First-principles data

At the r2SCAN+D3(BJ) level, ordered CuTa0.5Nb0.5O3 (space group C2/m, no. 12) shows an energy of mixing from CuNbO3 and CuTaO3 in the C2/m structure of 3.346 meV/atom.